Calculated properties

## GaBe2CuS4 (space group I-42m), P_S defect
r2SCAN, against HSE06's band edges results
defect's acceptor level, above the valence-band top: 1.21 eV
defect's deepest level, from the nearer band edge: 1.21 eV

## As2Te2Se (space group C2/m)
HSE06 results
theoretical band gap: 1.01 eV
measured: As2Te2Se (amorphous): optical gap = 0.83 eV (298 K, photon energy where absorption coefficient is about 8 cm-1, optical transmission)